Q: What does DFT-r2SCAN give for Sm2Rh3Ge (space group R-3m, No. 166)?
A: The optical reflectivity R at 450 nm is 56 %, the optical reflectivity R at 550 nm is 57 %, the optical reflectivity R at 633 nm is 59 % and the optical reflectivity R at 650 nm is 59 %.

Task: estimate the r2SCAN+rVV10 result for HgCdS2 (space group R3m, No. 160).
Answer: mean Bader atomic volume of mercury 25.1 Å3, mean Bader atomic volume of cadmium 20.6 Å3 and mean Bader atomic volume of sulfur 27.8 Å3

Task: estimate the DFT-HSE06 result for In2UBr4Cl2 (space group C2/m).
Answer: calculated min. direct gap 2.88 eV

Task: estimate the DFT-r2SCAN result for Y3MgIn2 (space group P4/mmm, No. 123).
Answer: ωp 2.77 eV, Fermi velocity vF (rms) 3.76 ×10⁵ m/s, ρ·λ 26.9 ×10⁻¹⁶ Ω m², minimum plasma energy ħω_p 1.85 eV, maximum plasma frequency 3.13 eV and electrical resistivity times electron mean free path (ρ·λ) for transport along the best axis 21.5 ×10⁻¹⁶ Ω m²

Task: estimate the r2SCAN+U shifted to the HSE06 gap result for CaTiO(PO4) (space group C2/c, No. 15).
Answer: energy at which direct absorption first reaches 1 per micrometre 4.81 eV, calculated optical absorption onset relative to Eg 1.83 eV, energy at which direct absorption first reaches 10 per micrometre 5.74 eV, α at 589 nm (direct transitions only) 0.00 per μm and ideal solar conversion efficiency of a 0.5 micron thick PV cell without phonon-assisted absorption 1.0 %

Q: What does DFT-r2SCAN give for RhGaAl (space group I4mm, No. 107)?
A: The Im ε_inter at ħω = 3 eV is 17 and the Im ε_inter at ħω = 5 eV is 13.

Task: estimate the r2SCAN+rVV10 result for CsInPo2 (space group I4/mcm, No. 140).
Answer: electron effective mass 0.28 m_e

Q: What does DFT-r2SCAN give for MgNb2Pd9 (space group P4/mmm)?
A: The optical reflectivity R at 450 nm is 60 %, the optical reflectivity R at 550 nm is 65 %, the optical reflectivity R at 633 nm is 64 % and the optical reflectivity R at 650 nm is 64 %.

Q: What does DFT-r2SCAN give for Cr2GeVS6 (space group R3, No. 146)?
A: The electron effective mass is 0.93 m_e.

Q: What does DFT-r2SCAN give for TiV4W2 (space group P1, No. 1)?
A: The density of states at the Fermi energy including spin-orbit interaction is 1.05 per eV per atom and the atomisation energy per atom including spin-orbit effects is 5.50 eV per atom.

Task: estimate the r2SCAN+U result for Th3PuO8 (space group R-3m).
Answer: distance to the convex hull 8 meV/atom and crystallographic density Dx 10.34 g/cm3

Q: What does r2SCAN+rVV10 give for C12H10AgN3O5 (space group C2, No. 5)?
A: The out-of-plane hole effective mass (⊥ ab) is 2.7 m_e.